Calculated properties

1. AgCu3Rh4(SO4)8 (C2/m): HSE06 calculated VBM–CBM gap 2.00 eV
2. realgar (As4S4) (P21/c), N on S's site: r2SCAN+rVV10, against HSE06's band edges acceptor ionization energy ΔE_A from the valence band edge 0.68 eV, ionization energy of the deepest defect level, measured from the nearer band edge 0.68 eV